Calculated properties

1. Co4NiAl3 [R3m], (11-20) face, 5.2 Å thick film: DFT (PBEsol) magnetic moment 0.7 μ_B/atom
2. MnPtNi4 [P2/m]: rev-vdW-DF2 magnetic moment 1.0 μ_B/atom
3. RhCoZnSn [F-43m]: MS-B86bl magnetic moment 0.3 μ_B/atom
4. Co3Cu4 [R3m], (11-20) face, 6.2 Å thick film: DFT (PBEsol) magnetic moment 0.7 μ_B/atom
5. NiCu [I4_1/amd], (001) face, 5.2 Å thick film: DFT (PBEsol) magnetic moment 0.3 μ_B/atom
6. CoPtCu4 [P-3m1]: HSE12s magnetic moment 0.3 μ_B/atom
7. VPd5 [Cmmm]: vdW-DF-cx magnetic moment 0.2 μ_B/atom
8. CaGdLi2Pb2 [C2/m]: HSE06 hybrid DFT magnetic moment 1.2 μ_B/atom
9. Mn9Si2Ge [P-3m1]: r2SCAN+rVV10 magnetic moment 2.1 μ_B/atom
10. Co5Pt6Cu [Cmmm], (010) face, 11.4 Å thick film: DFT (PBEsol) magnetic moment 1.0 μ_B/atom
11. CoNi2 [C2/c], (010) face, 11.0 Å thick film: DFT (PBEsol) magnetic moment 1.0 μ_B/atom
12. Ba2RhNi [R3m], (11-20) face, 8.5 Å thick film: r2SCAN+rVV10 magnetic moment 0.3 μ_B/atom
13. MgFe4Sn6 [I-42m], (001) face, 9.5 Å thick film: HSE06 hybrid DFT magnetic moment 1.0 μ_B/atom
14. V2CS [R-3m], (11-20) surface, 6.1 Å film: DFT (PBEsol) magnetic moment 0.2 μ_B/atom
15. MgInVCl6 [P312], (11-20) face, 9.5 Å thick film: HSE06 hybrid DFT magnetic moment 0.2 μ_B/atom
16. Heusler MnCu2In, (110) face, 8.6 Å thick film: HSE06 hybrid DFT magnetic moment 1.1 μ_B/atom